First-principles data

BiTa3Se6 (space group P6_3/mcm, #193) was studied in HSE06 (remark: without spin-orbit coupling), where its calculated electronic band gap equals 0.23 eV.